Calculated properties

| compound | symmetry | case | theory | remark | phononic thermal conductivity k_ph at 200 K [W/(m K)] | phononic thermal conductivity k_ph at 400 K [W/(m K)] | phononic thermal conductivity k_ph at 600 K [W/(m K)] |
|---|---|---|---|---|---|---|---|
| beta-Ga2O3 | C2/m | Ni on Ga's site, octahedral Ga site, charge -1, 2 unpaired electrons, no free-carrier scattering, 1e20 defects/cm³, averaged over directions | PBEsol (partly with r2SCAN force constants) + T-matrix and Boltzmann transport | the same calculation in r2SCAN missed its lab check on dopants that give free carriers; the defect's scattering is probably a little low; leaves out scattering by the defect's spin or reorientation | 27.2 | 11.9 | 7.71 |
| Ge (germanium) | - | sodium at an interstitial site, charge +1, no free-carrier scattering, 1e20 defects/cm³ | HSE06 (partly with r2SCAN force constants) + T-matrix and Boltzmann transport | the same calculation in r2SCAN missed its lab check on dopants that give free carriers | 77.5 | 39.2 | 26.4 |
| AlN (aluminum nitride) | - | zinc substitutional on aluminum, charge -1, no free-carrier scattering, 1e20 defects/cm³, averaged over directions | r2SCAN + T-matrix and Boltzmann transport | this method missed its lab check on dopants that give free carriers; the defect's scattering is probably a little low | 255 | 127 | 87.6 |
| 4H-silicon carbide | - | germanium substitutional on carbon, 4H polytype, hexagonal (h) C site, charge +2, 2 unpaired electrons, no free-carrier scattering, 1e20 defects/cm³, averaged over directions | r2SCAN + T-matrix and Boltzmann transport | this method missed its lab check on dopants that give free carriers; the defect's scattering is probably a little low; leaves out scattering by the defect's spin or reorientation; rough, as its electronic state depends on the k-points; the force constants are rough; sensitive to a small gap between the defect's levels | 205 | 102 | 73.0 |
| cubic diamond (carbon) | - | nitrogen at an interstitial site, neutral, 1 unpaired electron, 1e20 defects/cm³ | r2SCAN + T-matrix and Boltzmann transport | this method missed its lab check; leaves out scattering by the defect's spin or reorientation | 1830 | 631 | 488 |
| InP (indium phosphide) | - | tungsten substitutional on indium, charge +1, 2 unpaired electrons, no free-carrier scattering, 1e20 defects/cm³ | r2SCAN + T-matrix and Boltzmann transport | this method missed its lab check on dopants that give free carriers; the defect's scattering is probably a little low; leaves out scattering by the defect's spin or reorientation | 49.2 | 27.0 | 17.8 |
| zinc-blende boron phosphide | F4̄3m | oxygen substitutional on phosphorus, charge -1, O relaxed off the site, no free-carrier scattering, 1e20 defects/cm³ | r2SCAN + T-matrix and Boltzmann transport | this method missed its lab check on dopants that give free carriers | 250 | 121 | 87.9 |
| alpha-alumina | - | hydrogen at an interstitial site, charge +1, no free-carrier scattering, 1e20 defects/cm³, averaged over directions | HSE06 (partly with r2SCAN force constants) + T-matrix and Boltzmann transport | the same calculation in r2SCAN missed its lab check on dopants that give free carriers; the defect's scattering is probably a little low | 63.5 | 24.2 | 15.7 |
| diamond cubic Si | Fd-3m | vacancy on Si's site, charge +2, no free-carrier scattering, 1e20 defects/cm³ | PBEsol (partly with r2SCAN force constants) + T-matrix and Boltzmann transport | the same calculation in r2SCAN missed its lab check on dopants that give free carriers; the change in the bonds probably reaches beyond the atoms calculated; from a small supercell, whose images affect the defect strongly; a lower structure may have been missed; this charge state may not be the stable one; rough, as an atom is too loosely held to be harmonic; sensitive to a small gap between the defect's levels | 49.1 | 31.4 | 23.7 |
| rhombohedral ZnInGaO₄ (indium gallium zinc oxide) | R3m | niobium substitutional on gallium, ordered model, charge +2, no free-carrier scattering, 1e20 defects/cm³, averaged over directions | PBEsol (partly with r2SCAN force constants) + T-matrix and Boltzmann transport | the same calculation in r2SCAN missed its lab check on dopants that give free carriers; the defect's scattering is probably a little low; the real, disordered material conducts heat much less well | 34.3 | 14.9 | 9.48 |
| MgO (magnesium oxide) | - | boron substitutional on magnesium, charge -1, B relaxed off the site, no free-carrier scattering, 1e20 defects/cm³ | r2SCAN + T-matrix and Boltzmann transport | this method missed its lab check on dopants that give free carriers; the defect's scattering is probably a little low | 51.1 | 28.4 | 19.4 |
| zinc-blende GeSi | - | rhenium substitutional on germanium, ordered model, charge -1, no free-carrier scattering, 1e20 defects/cm³ | r2SCAN + T-matrix and Boltzmann transport | this method missed its lab check on dopants that give free carriers; the real, disordered material conducts heat much less well | 65.2 | 39.6 | 30.0 |
| cubic boron arsenide | F4̄3m | magnesium substitutional on boron, charge -1, no free-carrier scattering, 1e20 defects/cm³ | HSE06 (partly with r2SCAN force constants) + T-matrix and Boltzmann transport | the same calculation in r2SCAN missed its lab check on dopants that give free carriers | 182 | 113 | 90.8 |
| InAs (indium arsenide) | - | vacancy on the As sublattice, charge +1, no free-carrier scattering, 1e20 defects/cm³ | HSE06 (partly with r2SCAN force constants) + T-matrix and Boltzmann transport | the same calculation in r2SCAN missed its lab check on dopants that give free carriers; the defect's scattering is probably a little low; a lower structure may have been missed; this charge state may not be the stable one | 12.0 | 7.37 | 5.42 |
| AlAs (aluminum arsenide) | - | vanadium substitutional on aluminum, neutral, 2 unpaired electrons, 1e20 defects/cm³ | r2SCAN + T-matrix and Boltzmann transport | this method missed its lab check; leaves out scattering by the defect's spin or reorientation | 81.4 | 44.1 | 29.9 |
| ZnO (zinc oxide) | - | arsenic substitutional on zinc, charge +3, no free-carrier scattering, 1e20 defects/cm³, averaged over directions | PBEsol (partly with r2SCAN force constants) + T-matrix and Boltzmann transport | the same calculation in r2SCAN missed its lab check on dopants that give free carriers; the defect's scattering is probably a little low | 37.3 | 19.7 | 13.3 |